Calculated properties

At the r²SCAN+rVV10 level, the ligand transfer O* + SF4 → O-SF3* + F*, which hands F to a top Co atom (originally bonded to 5 O) on bare CoO(100) surface (1.42 nm² supercell) shows a Bader atomic charge of the reacting cobalt atom in the transition-state structure of 1.38 e, a Bader atomic charge of the reacting oxygen atom in the transition-state structure of -1.24 e, a Bader atomic charge of the reacting sulfur atom in the transition-state structure of 2.21 e and a Bader atomic charge of the reacting fluorine atom in the transition-state structure of -0.69 e.
According to r²SCAN+rVV10, the reaction TiCl4 → TiCl3* + Cl* on clean (0001) surface of cobalt (surface cell area 0.84 nm²) has a QTAIM charge of the reacting Co atom at the transition state of -0.01 e, a QTAIM charge of the reacting Ti atom at the transition state of 1.60 e and a QTAIM charge of the reacting Cl atom at the transition state of -0.61 e.